First-principles data

Crystal; Case; Theory; Remark; Result
neutral P atom interacting with a second neutral P atom in vacuum; lowest electronic state found, relative to the separate atoms; scalar-relativistic ωB97M-V; not checked against measurements; "potential energy of interaction with the atoms 0.125 Å apart 11337.6 eV; potential energy of interaction with the atoms 0.15 Å apart 8303.5 eV; potential energy of interaction with the atoms 0.2 Å apart 4821.0 eV; potential energy of interaction with the atoms 0.25 Å apart 3030.5 eV; potential energy of interaction with the atoms 0.3 Å apart 2042.5 eV; potential energy of interaction with the atoms 0.35 Å apart 1465.7 eV"
isolated neutral Mg–Mo atom pair; lowest electronic state found, relative to the separate atoms; scalar-relativistic ωB97M-V; not checked against measurements; "potential energy of interaction with the atoms 0.2 Å apart 9411.7 eV; potential energy of interaction with the atoms 0.25 Å apart 5796.6 eV; potential energy of interaction with the atoms 0.3 Å apart 3775.1 eV; potential energy of interaction with the atoms 0.35 Å apart 2592.8 eV; potential energy of interaction with the atoms 0.4 Å apart 1861.8 eV; potential energy of interaction with the atoms 0.45 Å apart 1371.0 eV"
isolated neutral B–Ba atom pair; lowest electronic state found, relative to the separate atoms; scalar-relativistic Hartree-Fock; not checked against measurements; "potential energy of interaction with the atoms 1 Å apart 67.46 eV; potential energy of interaction with the atoms 1.1 Å apart 45.25 eV; potential energy of interaction with the atoms 1.2 Å apart 30.28 eV; potential energy of interaction with the atoms 1.3 Å apart 20.46 eV; potential energy of interaction with the atoms 1.4 Å apart 14.00 eV; potential energy of interaction with the atoms 1.5 Å apart 9.763 eV"
an isolated pair of neutral Si and La atoms; lowest electronic state found, relative to the separate atoms; scalar-relativistic PBE0; not checked against measurements; "potential energy of interaction with the atoms 0.25 Å apart 8254.4 eV; potential energy of interaction with the atoms 0.3 Å apart 5483.0 eV; potential energy of interaction with the atoms 0.35 Å apart 3722.4 eV; potential energy of interaction with the atoms 0.4 Å apart 2595.5 eV; potential energy of interaction with the atoms 0.45 Å apart 1874.9 eV; potential energy of interaction with the atoms 0.5 Å apart 1398.6 eV"